First-principles data

According to r2SCAN+rVV10, anatase TiO2:Sn (3 Sn_Ti per 8 f.u.) (space group P2, single quasi-random configuration, relaxed stress-free cell) (remark: not checked against measurements) has a lattice constant along the shortest axis of 3.839 Å, an intermediate unit-cell length of 3.839 Å, a longest lattice parameter of 9.948 Å, a cell volume divided by the number of formula units of 36.65 Å³ and a greatest distance of any atom from its ideal site of 0.11 Å.

According to r2SCAN+rVV10, anatase TiO2 with 3 Ti replaced by Sc plus 1 Sc interstitial per 12 f.u. (energetically preferred among sampled configurations, mechanically free, P1 structure) (remark: not checked against measurements) has a lattice constant along the shortest axis of 3.860 Å, an intermediate unit-cell length of 3.954 Å, a longest lattice parameter of 9.563 Å, a cell volume divided by the number of formula units of 36.49 Å³ and a greatest distance of any atom from its ideal site of 0.49 Å.

At the r2SCAN+rVV10 level, α-PbO2-type TiO2 with 1 Sr substituted for Ti and 1 O vacancy per 16 formula units (energetically preferred among sampled configurations, mechanically free, P1 structure) (remark: not checked against measurements; the α-PbO2-type cell is partly reconstructed; the α-PbO2-type cell's phonons weren't tested) shows a lattice constant along the shortest axis of 4.559 Å, an intermediate unit-cell length of 4.941 Å, a longest lattice parameter of 5.500 Å, a cell volume divided by the number of formula units of 30.98 Å³ and a greatest distance of any atom from its ideal site of 0.67 Å.

According to r2SCAN+rVV10, anatase TiO2 co-doped with 2 Ga and 2 Ta on Ti sites per 8 formula units (stress-free C2/m cell, most stable atomic arrangement found) (remark: not checked against measurements) has a lattice constant along the shortest axis of 3.778 Å, an intermediate unit-cell length of 3.797 Å, a longest lattice parameter of 9.773 Å, a cell volume divided by the number of formula units of 35.04 Å³ and a greatest distance of any atom from its ideal site of 0.08 Å.

According to r2SCAN+rVV10, α-PbO2-type TiO2 with 1 Zn substituted for Ti and 1 O vacancy per 12 formula units (energetically preferred among sampled configurations, mechanically free, P1 structure) (remark: not checked against measurements; the α-PbO2-type cell's phonons weren't tested) has a lattice constant along the shortest axis of 4.527 Å, an intermediate unit-cell length of 4.917 Å, a longest lattice parameter of 5.514 Å, a cell volume divided by the number of formula units of 30.69 Å³ and a greatest distance of any atom from its ideal site of 0.28 Å.

According to r2SCAN+rVV10, brookite TiO2 with 2 Mg for Ti and 2 O vacancies in 8 formula units (energetically preferred among sampled configurations, mechanically free, P21 structure) (remark: not checked against measurements; the brookite cell is partly reconstructed; the brookite cell's phonons weren't tested) has a lattice constant along the shortest axis of 5.140 Å, an intermediate unit-cell length of 5.290 Å, a longest lattice parameter of 10.037 Å, a cell volume divided by the number of formula units of 33.40 Å³ and a greatest distance of any atom from its ideal site of 1.15 Å.

According to r2SCAN+rVV10, α-PbO2-type TiO2 with 2 Ga for Ti and 1 Mo for Ti in 8 formula units (lowest arrangement found, stress-free, space group C2) (remark: not checked against measurements; the α-PbO2-type cell's phonons weren't tested) has a lattice constant along the shortest axis of 4.544 Å, an intermediate unit-cell length of 4.880 Å, a longest lattice parameter of 5.538 Å, a cell volume divided by the number of formula units of 30.70 Å³ and a greatest distance of any atom from its ideal site of 0.21 Å.

At the r2SCAN+rVV10 level, anatase TiO2 with 2 Sc for Ti and 2 F for O in 8 formula units (lowest arrangement found, stress-free, space group C2/m) (remark: not checked against measurements) shows a lattice constant along the shortest axis of 3.802 Å, an intermediate unit-cell length of 3.850 Å, a longest lattice parameter of 9.838 Å, a cell volume divided by the number of formula units of 35.99 Å³ and a greatest distance of any atom from its ideal site of 0.30 Å.

At the r2SCAN+rVV10 level, α-PbO2-type TiO2 with 2 Al for Ti and 1 O vacancy in 16 formula units (one quasi-random cell, stress-free, space group P1) (remark: not checked against measurements; the α-PbO2-type cell's phonons weren't tested) shows a lattice constant along the shortest axis of 4.517 Å, an intermediate unit-cell length of 4.882 Å, a longest lattice parameter of 5.465 Å, a cell volume divided by the number of formula units of 30.12 Å³ and a greatest distance of any atom from its ideal site of 0.36 Å.

According to r2SCAN+rVV10, 4H-SmScO3 (P31c, cell relaxed at zero pressure) (remark: not checked against measurements; the 4H hexagonal cell's phonons weren't tested) has a lattice constant along the shortest axis of 5.626 Å, an intermediate unit-cell length of 5.626 Å, a longest lattice parameter of 9.982 Å, a cell volume divided by the number of formula units of 68.40 Å³ and a greatest distance of any atom from its ideal site of 1.05 Å.

At the r2SCAN+rVV10 level, α-PbO2-type TiO2 with 6 Sn for Ti in 8 formula units (one quasi-random cell, stress-free, space group Pc) (remark: not checked against measurements; the α-PbO2-type cell's phonons weren't tested) shows a lattice constant along the shortest axis of 4.686 Å, an intermediate unit-cell length of 5.133 Å, a longest lattice parameter of 5.694 Å, a cell volume divided by the number of formula units of 34.24 Å³ and a greatest distance of any atom from its ideal site of 0.13 Å.

According to r2SCAN+rVV10, 4H-NdInO3 (P31c, cell relaxed at zero pressure) (remark: not checked against measurements; the 4H hexagonal cell is probably only metastable; the 4H hexagonal cell's phonons weren't tested) has a lattice constant along the shortest axis of 5.743 Å, an intermediate unit-cell length of 5.743 Å, a longest lattice parameter of 10.331 Å, a cell volume divided by the number of formula units of 73.77 Å³ and a greatest distance of any atom from its ideal site of 1.10 Å.

At the r2SCAN+rVV10 level, brookite TiO2 with 4 La for Ti and 2 O vacancies in 8 formula units (lowest arrangement found, stress-free, space group P1) (remark: not checked against measurements; the brookite cell is probably only metastable; the brookite cell is partly reconstructed; the brookite cell's phonons weren't tested) shows a lattice constant along the shortest axis of 5.602 Å, an intermediate unit-cell length of 6.092 Å, a longest lattice parameter of 10.341 Å, a cell volume divided by the number of formula units of 43.47 Å³ and a greatest distance of any atom from its ideal site of 1.41 Å.

According to r2SCAN+rVV10, an anatase TiO2 supercell of 12 formula units with 2 Ti replaced by La and 1 O vacancy (energetically preferred among sampled configurations, mechanically free, P1 structure) (remark: not checked against measurements; the anatase cell is partly reconstructed) has a lattice constant along the shortest axis of 3.539 Å, an intermediate unit-cell length of 3.665 Å, a longest lattice parameter of 11.260 Å, a cell volume divided by the number of formula units of 36.17 Å³ and a greatest distance of any atom from its ideal site of 1.41 Å.

At the r2SCAN+rVV10 level, defect-pyrochlore-structured PbZrO3 (stress-free, space group Ima2) (remark: not checked against measurements; the defect-pyrochlore cell's phonons weren't tested) shows a lattice constant along the shortest axis of 10.934 Å, an intermediate unit-cell length of 10.934 Å, a longest lattice parameter of 11.191 Å, a cell volume divided by the number of formula units of 83.61 Å³ and a greatest distance of any atom from its ideal site of 2.16 Å.

At the r2SCAN+rVV10 level, anatase TiO2 with 1 La for Ti and 1 Ta for Ti in 16 formula units (lowest arrangement found, stress-free, space group C2) (remark: not checked against measurements) shows a lattice constant along the shortest axis of 3.796 Å, an intermediate unit-cell length of 3.796 Å, a longest lattice parameter of 10.029 Å, a cell volume divided by the number of formula units of 36.13 Å³ and a greatest distance of any atom from its ideal site of 0.67 Å.